With HSE06+D3(BJ), we obtain for C₂H₆Zn (P2₁/c) an average electron effective mass of 0.77 m_e.